Formula, System, Theory, Remark, Result
Zr(CH3C(CH2)CH3)CpCl2 adsorbed on Al-terminated D023-ZrAl3(110), -, rev-vdW-DF2, "this method missed its lab check; a bond is so stretched that an adsorbate may be little more than its pieces; some starts fell apart, so it may be short-lived", "formation energy (against Zr(s), CH4(g), HCl(g) and H2(g)) 3.36 eV"
adsorbed cyclo[CH(SiI₂)CHCHCHCH] on ScSi(010) with Sc/Si termination (lattice axes ordered c < a < b), -, r²SCAN+rVV10//rev-vdW-DF2, "the same calculation in rev-vdW-DF2 missed its lab check; some starts fell apart, so it may be short-lived", "formation energy (against HI(g), SiH4(g), CH4(g) and H2(g)) 2.37 eV"
O vacancy in the vicinity of the a-SiO₂/a-Y₂O₃ interface, "depth 5.3 Å in a-Y₂O₃ from interface 1, site with 3 Y bonds, Fermi level at the a-Y₂O₃ valence-band maximum, referenced to O₂ molecules", HISS, one site in one model; a lower structure may be missing; not checked against measurements, formation energy (charge +2) -2.15 eV
SiHI₂ surface species on the silicon termination of C54-TiSi₂(111) with CH₃ preadsorbed at an areal density of 10.3 nm⁻², supercell area of 1.36 nm², RPBE//rev-vdW-DF2, "the same calculation in rev-vdW-DF2 missed its lab check on clean surfaces; the surface itself rearranges; includes a transfer of charge that depends on the cell, and is probably overstated; the layer has a lower arrangement that the search missed; may include a further rebuilding of the surface", "formation energy (against HI(g), SiH4(g) and H2(g)) 0.09 eV"
SiHCl₂ on Ru/Si-terminated CsCl-type RuSi(110) precovered with 12.3 O atoms per square nanometre, supercell area of 0.97 nm², optB88-vdW//rev-vdW-DF2, the same calculation in rev-vdW-DF2 missed its lab check on clean surfaces; the surface itself rearranges; the layer rearranges into a lower form than its reference; the search may have missed a lower arrangement of the layer; may include a further rebuilding of the surface, "formation energy (against HCl(g), SiH4(g) and H2(g)) -1.82 eV; change in adsorption energy from the clean surface (positive if weaker) 1.23 eV"
interstitial H near the Si₃N₄/Si(111) interface, "1.3 Å into the amorphous Si3N4 from interface 2, bonded to 1 N at charge +1, bonded to 1 N at charge -1, Fermi level at the VBM of Si, against H2 molecules", hybrid DFT (HSE06), one site in one model; not checked against measurements, formation energy (charge +1) -0.33 eV
cyclo-C(CH₂CH₃)CH(O)CHCHCH_ads at the Rh(100) surface, -, rev-vdW-DF2, this method missed its lab check, "formation energy (against CH4(g), H2O(g) and H2(g)) 5.18 eV"
oxygen interstitial close to the amorphous ZrO₂/amorphous Al₂O₃ interface, "5.3 Å into the amorphous ZrO2 from interface 1, bonded to 1 O + 2 Zr at charge +2, bonded to 3 Zr at charge -2, Fermi level at the VBM of amorphous ZrO2, against O2 molecules", HISS, one site in one model; the defect moves or rebonds away from this site; not checked against measurements, formation energy (charge +2) -2.63 eV
interstitial H near the pseudomorphic Al₀.₅Ga₀.₅N/GaN(0001) interface, "2.7 Å into the GaN from interface 1, the Ga face, (0001), of GaN against Al0.5Ga0.5N, bonded to 1 N at charge +1, bonded to 3 Ga at charge -1, Fermi level at the VBM of GaN, against H2 molecules", DFT (r2SCAN), one site in one model; its depth differs with its charge; not checked against measurements, formation energy (charge +1) -0.14 eV
C₂H₅ adsorbed on Mo(110) with a precoverage of 2.7 CH₂CHCH₂ nm⁻², supercell area of 1.12 nm², optB88-vdW//rev-vdW-DF2, the same calculation in rev-vdW-DF2 missed its lab check on clean surfaces, formation energy (against CH4(g) and H2(g)) 0.68 eV; change in adsorption energy from the clean surface (positive if weaker) 0.19 eV
a Si vacancy near the interface of SiO2 on 4H-SiC(1-100), "2.8 Å into the 4H-SiC from interface 1, at a site bonded to 4 C, Fermi level at the VBM of 4H-SiC, against Si", hybrid DFT (HSE06), one site in one model; not checked against measurements, formation energy (charge -1) 9.42 eV; formation energy (charge -2) 11.70 eV; formation energy (charge -3) 14.59 eV; formation energy (charge -4) 18.11 eV
"O_i defect in amorphous In-Ga-Zn oxide, cation ratio In:Ga:Zn = 2:1:2", "site where it relaxes to a peroxide ion in the 0 charge state, one O coordinated to Zn at 1.94 and 1.95 Å, the other to Ga at 1.90 Å and Zn at 2.10 Å, Fermi level at the CBM, relative to ½O₂", HISS, "a learned potential made the glass; not checked against measurements, and a related check on crystals missed; one site in one model; includes a lasting rearrangement of the glass", formation energy (charge -2) -1.63 eV
CH₃CHCHCH₂ on Ir(100), -, optB88-vdW//rev-vdW-DF2, the same calculation in rev-vdW-DF2 missed its lab check, formation energy (against CH4(g) and H2(g)) 1.73 eV
SiH₂Cl(ads) on Si-terminated t-WSi₂(112) (Cl precoverage = 8.0 nm⁻²), supercell area of 1.24 nm², rev-vdW-DF2, "this method missed its lab check on clean surfaces; the surface itself rearranges; the layer rearranges into a higher form than its reference, and a lower one may exist; the layer has a lower arrangement that the search missed; may include a further rebuilding of the surface", "formation energy (against SiH4(g), HCl(g) and H2(g)) -1.04 eV; change in adsorption energy from the clean surface (positive if weaker) 0.66 eV"
SiF2I adsorbed on Si/Ti-terminated Ti5Si3(0001), -, r²SCAN+rVV10//rev-vdW-DF2, "the same calculation in rev-vdW-DF2 missed its lab check; run without spin, with rev-vdW-DF2's change with spin added; the program warned about an electronic state; some starts fell apart, so it may be short-lived", "formation energy (against HF(g), SiH4(g), HI(g) and H2(g)) -5.65 eV"
CHC(C)NH/CoSi₂(110) with mixed Co/Si termination, -, r²SCAN+rVV10//rev-vdW-DF2, the same calculation in rev-vdW-DF2 missed its lab check, "formation energy (against CH4(g), NH3(g) and H2(g)) 4.00 eV"
V_O near the Al₂O₃/Si(001) interface, "5.3 Å into the amorphous Al2O3 from interface 2, the lower (001) face of Si against Al2O3, at a site bonded to 3 Al, Fermi level at the VBM of Si, against O2 molecules", HISS, one site in one model; not checked against measurements, formation energy (charge +1) 6.15 eV; formation energy (charge 0) 6.86 eV
oxygen interstitial close to the amorphous HfO₂/amorphous InGaZnO₄ interface, "3.2 Å into the amorphous HfO2 from interface 2, bonded to 1 Hf + 1 O at charge +2, bonded to 1 Ga + 2 In + 1 Zn at charge -2, Fermi level at the VBM of amorphous InGaZnO4, against O2 molecules", DFT (r2SCAN), one site in one model; the defect moves or rebonds away from this site; not checked against measurements, formation energy (charge 0) 0.56 eV
interstitial H near the interfaces of the Si(001)/SiO₂/HfO₂ stack, "2.0 Å into the amorphous HfO2 from interface 3, the second interface of SiO2 with HfO2, bonded to 1 O at charge +1, bonded to 2 Hf at charge -1, Fermi level at the VBM of Si, against H2 molecules", DFT (r2SCAN), one site in one model; its depth differs with its charge; not checked against measurements, formation energy (charge -1) 0.42 eV
CH₂CH₂OH adsorbed on Ru(0001) with a precoverage of 2.9 PF₃ nm⁻², supercell area of 1.02 nm², r²SCAN+rVV10//rev-vdW-DF2, the same calculation in rev-vdW-DF2 missed its lab check on clean surfaces, "formation energy (against CH4(g), H2O(g) and H2(g)) 1.06 eV; change in adsorption energy from the clean surface (positive if weaker) -0.12 eV"
Pt(CH3)3Cp adsorbed on Si-terminated PtSi(011) (axes b < a < c) precovered with 15.8 Si per nm², supercell area of 1.58 nm², optB88-vdW//rev-vdW-DF2, the same calculation in rev-vdW-DF2 missed its lab check on clean surfaces; the search may have missed a lower arrangement of the layer, formation energy (against Pt(CH3)3Cp(g)) -0.78 eV
cyclo[C(CH3)(SiH2)CHCHCHCH] adsorbed on Si-terminated HfSi(210) (axes b < c < a), -, RPBE//rev-vdW-DF2, the same calculation in rev-vdW-DF2 missed its lab check, "formation energy (against CH4(g), SiH4(g) and H2(g)) 7.43 eV"
O vacancy in the vicinity of the a-SiO₂/a-La₂O₃ interface, "depth 1.8 Å in a-La₂O₃ from interface 1, site with 4 La bonds, Fermi level at the a-La₂O₃ valence-band maximum, referenced to O₂ molecules", DFT (r2SCAN), one site in one model; a nearby site is lower; a lower state of another sort isn't counted; not checked against measurements, formation energy (charge +1) 3.14 eV
"AlH(CH₃)* on acac-precovered NiAl(110) (mixed Al–Ni termination, 2.4 acac ligands/nm²)", "1.64 nm² cell, acac: acetylacetonate", RPBE//rev-vdW-DF2, the same calculation in rev-vdW-DF2 missed its lab check on clean surfaces, formation energy (against Al(s) and CH4(g)) -0.07 eV